Calculated properties

[r2SCAN] HfCs₂BrI₅ in I4mm, Sr substitutional on Cs, sublattice concentration 1/8: lattice constant a = 8.399 Å, lattice parameter c = 11.22 Å, ⟨d_NN⟩ (dopant site, 12-fold coordination) = 3.947 Å, relative change in volume per atom = -1.181 %
[r2SCAN] SnSi7C2 in Cm, neutral Si vacancy (site 2 of 7), 30-atom cell, from the pure elements: defect formation energy = 2.42 eV